{"formula": "CaLuCuSeS2", "sg": "Cmcm", "xc": "DFT-r2SCAN", "distance between the nearest copper and sulfur atoms [Å]": 2.29, "distance between the nearest copper and selenium atoms [Å]": 2.45, "distance between the nearest lutetium and sulfur atoms [Å]": 2.68, "distance between the nearest calcium and sulfur atoms [Å]": 2.93}
{"formula": "CsLi2UCl6", "sg": "C2/c", "xc": "r2SCAN+U", "distance between the nearest lithium and chlorine atoms [Å]": 2.30, "distance between the nearest uranium and chlorine atoms [Å]": 2.73, "distance between the nearest cesium and chlorine atoms [Å]": 3.45}
{"formula": "V2Mo2Al", "sg": "C2/m", "xc": "DFT-r2SCAN", "shortest V–V bond length [Å]": 2.51, "shortest Mo–Mo bond length [Å]": 2.52, "distance between the nearest vanadium and molybdenum atoms [Å]": 2.59, "distance between the nearest vanadium and aluminum atoms [Å]": 2.68}
{"formula": "Ta6NbPd", "sg": "Cmmm", "xc": "DFT-r2SCAN", "distance between the nearest tantalum and niobium atoms [Å]": 2.78, "shortest Ta–Ta bond length [Å]": 2.81, "distance between the nearest tantalum and palladium atoms [Å]": 2.85}
{"formula": "Hf4TiIn", "sg": "C2/m", "xc": "DFT-r2SCAN", "shortest Hf–Hf bond length [Å]": 3.04, "distance between the nearest hafnium and indium atoms [Å]": 3.08, "distance between the nearest hafnium and titanium atoms [Å]": 3.08}
{"formula": "CaYPd5P2", "sg": "P4/mmm", "xc": "DFT-r2SCAN", "shortest P–P bond length [Å]": 2.22, "distance between the nearest palladium and phosphorus atoms [Å]": 2.38, "distance between the nearest calcium and palladium atoms [Å]": 2.93, "distance between the nearest yttrium and palladium atoms [Å]": 3.07}
{"formula": "K8HI4Br3", "sg": "R-3m", "xc": "r2SCAN+rVV10", "distance between the nearest potassium and hydrogen atoms [Å]": 3.17, "distance between the nearest potassium and bromine atoms [Å]": 3.27, "distance between the nearest potassium and iodine atoms [Å]": 3.44}
{"formula": "Rh3Zn", "sg": "Cmmm", "xc": "DFT-r2SCAN", "shortest Rh–Rh bond length [Å]": 2.67, "distance between the nearest rhodium and zinc atoms [Å]": 2.67}